Calculated properties

scandium hafnium telluride (ScHf2Te4) (space group #12) by r²SCAN+rVV10 -> electrons per atom (filled shells, Sc 3d) 1.9, band centre from the Fermi level (filled shells, Sc 3d) -2.76 eV, electrons per atom (filled shells, Hf 5d) 3.1, band centre from the Fermi level (filled shells, Hf 5d) -2.75 eV, electrons per atom (filled shells, Te 5s) 1.7, band centre from the Fermi level (filled shells, Te 5s) -12.09 eV